Computed values

ordered GeHf0.5Ti0.5O3 (P4/mmm) | PBE | me* 0.27 m₀
Bi2ScAlO6 (P4/mmm), at 4 GPa | r2SCAN | me* 0.19 m₀